DFT results

ordered ScZr₀.₅Ti₀.₅Ag₄ (space group I4/mmm, #139) by DFT (PBEsol) => softest optical mode frequency at q = 0 (negative if unstable) 31.36 cm^-1
LuNaSSe (space group R-3m) by r2SCAN meta-GGA => cell volume per atom 24 Å³/atom
CuRhF4 (space group Cmmm) by rVV10 => E_form -1.5 eV atom⁻¹
Hf2MoNi (space group P4/mmm) by vdW-DF3-opt1 => cell volume per atom 17 Å³/atom
TiTa2Ge6 (space group C222) by DFT (PBEsol) => E_form -0.4 eV atom⁻¹
Tl₂VF₄ (space group I4/mmm, #139) by PET-OMat-S (machine-learned potential) => K0 41 GPa
NaHf2N3 (space group P-3m1) by r2SCAN meta-GGA => unit cell dimension a 3.230 Å, lattice constant c 8.289 Å, theoretical density 9.357 g/cc, average nearest-neighbor distance 2.218 Å
AgGe (space group Cmcm) by DFT (PBEsol) => electron-phonon coupling parameter 0.828, mean free path le of conduction electrons at 300 K 6.221 nm